- Sn4SbP2 (R-3m): r2SCAN+SOC (remark: doubtful) electronic density of states near the Fermi level (within about 0.2 eV) 0.324 states/eV per atom
- (100)-oriented YRh₂GaSi surface (P4/nmm, #129), 8.1 Å thin film: DFT-LDA (remark: doubtful) electronic density of states near the Fermi level (within about 0.2 eV) 0.548 states/eV per atom
- (10-10)-oriented aluminium surface (R-3m, #166), 10.7 Å thin film: DFT (PBEsol) electronic density of states near the Fermi level (within about 0.2 eV) 0.448 states/eV per atom
- (110)-oriented RhIr₂Te₆ surface (C2/m, #12), 7.9 Å thin film: HSE06 hybrid DFT electronic density of states near the Fermi level (within about 0.2 eV) 0.418 states/eV per atom